| Compound | System | Functional | Remark | Result |
|---|---|---|---|---|
| an extra Ni atom in amorphous Al2SiO5 | charge +1, mean over cells | PBEsol on r2SCAN geometries | not checked against measurements; a learned potential made the glass | E_m (10 Å, from lowest-energy site) 1.33 eV |
| hydroxylated α-Al2O3(0001), with 15.3 bridging OH per nm² | reaction Cr(CO)6 → Cr(CO)5* + CO (neutral ligand's displacement), 1.37 nm² cell | transition-state theory on rev-vdW-DF2//r2SCAN+rVV10 | not checked against measurements; the saddle may be that of another motion | log10 of the rate constant in s⁻¹ from the adsorbed state at 300 °C -0.6; log10 of the rate constant in s⁻¹ from the adsorbed state at 400 °C 1.5 |
| Si3H8* dissociation to SiH3SiHSiH3* and H* on the Ni/Si-terminated NiSi(111) surface at a preadsorbed CO coverage of 8.6 nm⁻² | A = 1.16 nm² | harmonic transition-state theory on optB88-vdW//rev-vdW-DF2 | the same calculation in rev-vdW-DF2 missed its lab check on clean surfaces' barriers; the surface itself rearranges; the barrier may be too high, as the path starts above the reactants' lowest state; the layer rearranges into a higher form than its reference, and a lower one may exist | base-10 logarithm of the forward reaction rate constant in s⁻¹ at 200 °C -8.3; base-10 logarithm of the forward reaction rate constant in s⁻¹ at 300 °C -5.0; base-10 logarithm of the forward reaction rate constant in s⁻¹ at 400 °C -2.7 |
| the reaction IrH(PF3)4* → IrH(PF3)3* + PF3* on Si-terminated IrSi(011) (axes b < a < c) | - | harmonic transition-state theory on RPBE//rev-vdW-DF2 | the reactant is unbound in this method, so this means little | base-10 logarithm of the forward reaction rate constant in s⁻¹ at 200 °C 8.7; base-10 logarithm of the forward reaction rate constant in s⁻¹ at 300 °C 9.4; base-10 logarithm of the forward reaction rate constant in s⁻¹ at 400 °C 9.9 |
| bixbyite Y2O3 | Y-site Bi, Y site, CN = 6 (O), d_avg = 2.28 Å, M = 0 μB (q = 0), 1 μB (q = -1) | HISS | one charge is never the lowest (negative U); such values missed their lab check | energy released on relaxing charge state 0 from the equilibrium geometry of charge state -1 to its own 1.44 eV; S_HR in charge state 0, from the geometry of charge state -1 57; accepting-mode phonon energy ħΩ for charge state 0, along the 0/-1 configuration coordinate 22 meV; energy released on relaxing charge state -1 from the equilibrium geometry of charge state 0 to its own 1.20 eV; S_HR in charge state -1, from the geometry of charge state 0 52; accepting-mode phonon energy ħΩ for charge state -1, along the 0/-1 configuration coordinate 19 meV |
| Si(111) with every top Si atom bearing a single H | etch step (*Si)GeBr3 + H(g) → *Si• + GeHBr3(g) (H• breaking the last Ge-Si back bond, from the Ge side), cell area 1.15 nm² | r2SCAN+rVV10 | this method missed its lab check on barriers; semilocal DFT tends to lower or remove radicals' barriers | intrinsic barrier from the adsorbed state 0.22 eV; transition state energy with respect to the separated reactants 0.16 eV |
| baddeleyite-type HfO2 | Hf-site Ti next to interstitial O, charge +1, spin 1/2, about C1 symmetry, nucleus: O with 1 O at 1.36 Å and 3 Hf at 2.17 to 2.75 Å, part of the defect and with the most spin | hybrid DFT (HSE06) | - | ¹⁷O principal hyperfine coupling constant (smallest in magnitude) 55.3 MHz; ¹⁷O principal hyperfine coupling constant (middle by magnitude) 57.6 MHz; largest-magnitude principal value of the ¹⁷O hyperfine tensor -250 MHz; core spin-polarisation contribution to A_iso(¹⁷O) 87.6 MHz |
| β-phase Ga2O3 (C2/m) at a doping level of 3.2×10²¹ cm⁻³ (Re substituting for 8.33% of the Ga atoms) | periodic array of neutral dopants, site beside 6 O, at the undoped r2SCAN lattice | DFT (r2SCAN) | not checked against measurements; dopant states pin the Fermi level, so the carrier count is an estimate | spin–orbit coupling (SOC) contribution to the Fermi level position above the conduction band bottom for rigid-band filling of the pure host to the same electron density 0.000 eV |
| one monolayer of Pb2STe in the SnS structure type, oriented with Pb,S above and Pb,Te below | lowest form kept from a search in a 2×2 cell, on the polar form's lattice, space group Cmm2 | r2SCAN+rVV10 | not checked against measurements; only roughly relaxed, and may have returned to the polar or another known form | E_tot w.r.t. the polar form -6.00 meV per 4-atom cell; magnitude of the vacuum-level difference across it 0.23 V; separation of the two outermost atomic planes 3.00 angstrom |
| the reaction Nb(CH3)3Cl2* → Nb(CH2)(CH3)2Cl2* + H* on Si-terminated NbSi2(10-12) precovered with 6.5 CH3 per nm² | 1.53 nm² cell | RPBE//rev-vdW-DF2 | the barrier may be far too high, as the path may not begin at the reactant's lowest pose; the saddle has no imaginary mode on a rigid slab; the surface itself rearranges; the layer rearranges into a higher form than its reference, and a lower one may exist; may include a further rebuilding of the surface; it binds differently on the clean surface | ΔE_TS relative to the clean surface (gas-phase reference for both) 2.58 eV |
| amorphous indium gallium oxide with an atomic In:Ga ratio of 2:1 | O atom (bonded to 3 In and 1 Ga; 3.94 Å from the defect) at an O vacancy with one H 2.6 Å away (charge -1; as H on metal; the missing O was bonded to 2 In and 1 Ga; the metals nearest to the vacant site are In at 1.4 Å, In at 1.9 Å, Ga at 2.2 Å, In at 3.4 Å and In at 3.4 Å) | LAK on r2SCAN geometries | such values missed their lab check; a learned potential made the glass; metals trap two of the electrons, and in HSE06 such forms are almost never as stable as charge +1 | electric quadrupole coupling constant C_Q of the O-17 nucleus -1.77 MHz |
| Ir(cod)Cp adsorbed on Ir(211) precovered with 5.5 H per nm² | 1.82 nm² cell, cod: 1,5-cyclooctadiene | rev-vdW-DF2 | - | shortest bond from adsorbate Ir to surface Ir 2.64 angstrom; shortest C–Ir bond length between adsorbate and surface 2.12 angstrom; max. Ir-C bond length (adsorbate) 2.22 angstrom; r_max(C–C), adsorbate-internal bonds 1.55 angstrom |
| α-cristobalite SiO2(101) slab with 4.9 single Si–OH groups per square nanometer of surface | reaction Al-O-H* + SiCl4 → Al-O-SiCl3* + HCl (next cycle's ligand exchange; following O-H* + AlMe3 → O-AlMe2* + CH4 and then O-AlMe2* + H2O → O-AlMe(OH)* + CH4 and then O-AlMe(OH)* + H2O → O-Al(OH)2* + CH4; the grafted Al is bonded to one O and one OH of the surface), simulation cell of area 1.63 nm² | RPBE//r2SCAN+rVV10 | not checked against measurements; the starting surface has a lower form | energy of adsorption of the unreacted species (exothermic taken as negative) 0.22 eV; ΔE_rxn (separated reactants → separated products) -0.41 eV; pre-desorption reaction energy E_rxn (vs. separated reactants) -0.31 eV; ΔE for desorption of the volatile product -0.10 eV |
| S_N near the interface of the SiO2-capped polar faces of GaN | d = 3.9 Å into GaN, interface 1: Ga-polar GaN(0001)/SiO2 | TASK | one site in one model; the same calculation in HSE06 missed its lab check | ε(+1/-1) − E_VBM, GaN 2.86 eV |
| gaseous MgMe(OH) | name: hydroxo(methyl)magnesium | binary-encounter-Bethe (BEB) theory on G0W0 levels//ωB97X-D3(BJ) | not checked against measurements | total electron-impact ionization cross section at 70 eV 8.43 Å²; total electron-impact ionization cross section at 100 eV 8.09 Å²; total electron-impact ionization cross section at 200 eV 6.33 Å²; total electron-impact ionization cross section at 500 eV 3.68 Å²; total electron-impact ionization cross section at 1000 eV 2.22 Å² |
| clean AlN(10-10) | N atom (bonded to 2 C and Hf) of intact adsorbed Hf(NMe2)4, surface coverage 0.59 nm⁻² | HSE06 ΔSCF on r2SCAN+rVV10 geometries | its lab check passed, but had no case like this; partly dissociated, with a bond stretched by over 18% | BE(N 1s) relative to E_vac of the surface prior to adsorption (single-line experimental calibration) 403.08 eV; XPS chemical shift of N 1s from the substrate component 1.96 eV |